According to transition-state theory on PBEsol with r2SCAN+rVV10's prefactor, the In monomer at an A step (square microfacet) on Al(111) (remark: the same calculation in r2SCAN+rVV10 missed its lab check on barriers) has a ledge-diffusion hop rate per path along the step bottom at 25 °C of 8.3e+08 s⁻¹, a ledge-diffusion hop rate per path along the step bottom at 100 °C of 4e+09 s⁻¹, a ledge-diffusion hop rate per path along the step bottom at 250 °C of 2.4e+10 s⁻¹ and a ledge-diffusion hop rate per path along the step bottom at 400 °C of 6.4e+10 s⁻¹.
At the transition-state theory on RPBE with r2SCAN+rVV10's prefactor level, the Mg monomer at an A step (square microfacet) on Cu(111) (remark: the same calculation in r2SCAN+rVV10 missed its lab check on barriers) shows a ledge-diffusion hop rate per path along the step bottom at 25 °C of 1.1e+10 s⁻¹, a ledge-diffusion hop rate per path along the step bottom at 100 °C of 3.5e+10 s⁻¹ and a ledge-diffusion hop rate per path along the step bottom at 250 °C of 1.3e+11 s⁻¹.
According to transition-state theory on PBEsol with r2SCAN+rVV10's prefactor, a single gold adatom at the B-type step edge, with its triangular microfacet, on silver (111) (remark: the same calculation in r2SCAN+rVV10 missed its lab check on barriers) has a ledge-diffusion hop rate per path along the step bottom at 25 °C of 43000 s⁻¹, a ledge-diffusion hop rate per path along the step bottom at 100 °C of 1.4e+06 s⁻¹, a ledge-diffusion hop rate per path along the step bottom at 250 °C of 7.3e+07 s⁻¹ and a ledge-diffusion hop rate per path along the step bottom at 400 °C of 6.6e+08 s⁻¹.
According to transition-state theory on r2SCAN+rVV10 with RPBE's prefactor, the Bi monomer at an A step (square microfacet) on Co(0001) (remark: this method missed its lab check on barriers) has a ledge-diffusion hop rate per path along the step bottom at 25 °C of 4.3e+07 s⁻¹, a ledge-diffusion hop rate per path along the step bottom at 100 °C of 3.5e+08 s⁻¹, a ledge-diffusion hop rate per path along the step bottom at 250 °C of 3.9e+09 s⁻¹ and a ledge-diffusion hop rate per path along the step bottom at 400 °C of 1.5e+10 s⁻¹.